the reaction Rh(cod)(Cp)* + H* → Rh(cod)* + CpH* on Rh(211) (cod: 1,5-cyclooctadiene) was studied in optB88-vdW//rev-vdW-DF2 (remark: the same calculation in rev-vdW-DF2 missed its lab check; the saddle is only one stage's, and another may be higher; a lower path, on which other bonds change too, may exist; DFT didn't follow the whole path), where its E_act vs. separately adsorbed reactants equals 0.81 eV. Within r2SCAN+rVV10, a free-standing (001) film of 4 cation layers cut from tetragonal (P42/nmc) Hf0.5Zr0.5O2 (indexed on a 3.6 × 3.6 × 5.2 Å cell, Hf and Zr in alternate planes, with 2 × (O replaced by 2 F) on each face per 26 Å² cell) (remark: not checked against measurements; the film left that phase as it relaxed, and what it became depends on the search) is found to have an area-normalized excess energy ΔE/2A (average of both faces, relative to the crystal and free HF and H2O at 0 K) of -1.319 J m-2, an energy above the monoclinic bulk (space group P21/c), with HF and H2O referenced to the free molecules at 0 K of -432.9 meV per cation, a total-energy change per oxygen atom of the bare film replaced by 2 F, with uptake of HF and release of H2O (exothermic if negative) of -2.401 eV and a size of the vacuum-level shift from one face to the other of 0.00 eV. polar orthorhombic (Pca21) Hf0.5Zr0.5O2 with Sn on 6.25% of the cation sites and uncompensated vacancies on 3.12% of the O sites (stress-free, one quasi-random Hf15Zr15Sn2O62 cell, uniform polarization reversal through the tetragonal structure) was studied in DFT (LDA) (remark: the same calculation in r2SCAN+rVV10 missed its lab check; the tetragonal structure is distorted; real films switch at far lower fields), where its intrinsic coercive field from the maximum slope of the switching path, forward equals 11.7 MV/cm and its Ec (intrinsic, max. path slope, backward) equals 7.3 MV/cm. Within HSE06 on r2SCAN geometries, an O atom (bonded to 2 In and 1 Ga at 1.84 to 2.08 Å) in amorphous In-Ga-Zn oxide (In:Ga:Zn = 10:1:1) (defect-free, quenched sample 4) (remark: such values missed their lab check; a learned potential made the glass) is found to have a ¹⁷O quadrupolar coupling constant C_Q of 6.15 MHz. A defect pair of a Si vacancy and P at the Si position in 4H-SiC (4H polytype, charge 0, spin 3/2, on the hexagonal site of Si and the quasi-cubic site of Si, about Cs symmetry, nucleus: C with 1 P at 1.75 Å and 2 Si at 1.86 Å, 3.4 Å from the atom with the most spin) was studied in DFT-HSE06, where its A(¹³C) principal value (smallest in magnitude) equals 30.0 MHz, its middle principal component of the carbon-13 HFC tensor (ordered by magnitude) equals 30.5 MHz, its principal ¹³C hyperfine coupling constant of largest magnitude equals 66.0 MHz and its core spin-polarisation contribution to the ¹³C Fermi contact term equals -13.6 MHz. the reaction CH2CHCH2* → CH2CHCH* + H* on Al/Co-terminated CoAl(110) was studied in optB88-vdW//rev-vdW-DF2 (remark: not checked against measurements), where its reaction energy relative to isolated adsorbed species, without coadsorbate interactions equals -0.01 eV. Al(C2H5)Br2 adsorbed at the Al-terminated γ-TiAl(110) surface was studied in optB88-vdW//rev-vdW-DF2 (remark: the same calculation in rev-vdW-DF2 missed its lab check on binding energies), where its adsorption free energy in the harmonic approximation at 200 °C and 10 Pa equals -0.50 eV, its adsorption free energy in the harmonic approximation at 300 °C and 10 Pa equals -0.22 eV and its adsorption free energy in the harmonic approximation at 400 °C and 10 Pa equals 0.05 eV. The reaction Hf(MeCp)2Me(OMe) → C14H19HfO* + H* (by C-H scission; Hf(MeCp)2Me(OMe) = methoxo(methyl)bis(methylcyclopentadienyl)hafnium) at a full inhibitor layer of 3-hexyne (bound by hexyne → C6H9* + ½ H2; 3.2 per nm²), less one molecule per cell, on Ru (0001), bare (lateral cell area: 1.57 nm²) was studied in r2SCAN+rVV10 (remark: not checked against measurements), where its ΔE‡ relative to the separated reactants equals 0.23 eV, its transition-state energy relative to the adsorbed state equals 0.92 eV, its ΔETS = ETS(with inhibitor) − ETS(without inhibitor), best site on each surface equals 2.55 eV and its ΔE_rxn (separated reactants → adsorbed products) equals -0.44 eV. Lu-doped tetragonal (P42/nmc) ZrO2 with Lu on 6.25% of cation sites and compensating vacancies on 1.56% of O sites (0% biaxial strain relative to the polar phase's (111) plane, lowest-energy orientation for this phase, one Zr30Lu2O63 SQS cell) was studied in r2SCAN+rVV10, where its crystal density equals 6.306 g/cm3 and its effective polar phonon frequency equals 226 cm-1. Within rev-vdW-DF2//r2SCAN+rVV10, the reaction Si2H6(g) → Si2H5* + H* (dissociative adsorption) at two top atoms that surface each other across a trough (bare Si and bare Si) on otherwise hydrogen-terminated Si(110) surface (1.25 nm² slab cell) (remark: r2SCAN+rVV10 missed its lab check on barriers; a barrierless path may exist) is found to have a forward reaction barrier from the adsorbed state of 0.04 eV, a ΔETS with reactants at infinite separation as reference of -0.23 eV, a reverse activation barrier Ea(rev) of 2.22 eV and an overall activation energy, largest rise from any state to a later one of 0.04 eV. the gas-phase dissociative ionization e⁻ + SbH2F → SbH2 + F⁺ + 2 e⁻ was studied in ωB97M-V//ωB97X-D3(BJ) (remark: not checked against measurements), where its thermodynamic threshold (T = 0 K) equals 21.72 eV. Within r2SCAN+rVV10, the reaction Si-N + H2S → Si-SH + H-N of one molecule with one Si-N bond in hydrogenated amorphous silicon nitride (a-SiN:H, 20 at.% H, Si44N62H26 supercell) (at one 1.77 Å bond picked as typical, with the attacked Si bonded to 1 H and 3 N, and the leaving N to 3 Si at angles of 106° and 126° to the bond, before the molecule comes) (remark: the glass is a bond-switching model) is found to have a Bader charge on the attacked Si atom of 2.98 e and a leaving N Bader charge of -2.31 e.